Calculated properties

Calculations on LaBiScAlO6 (I-4) with SevenNet-0 (machine-learned potential) yield an energy of mixing from La2ScAlO6 and Bi2ScAlO6 in the I4/m structure of 3.072 meV/atom.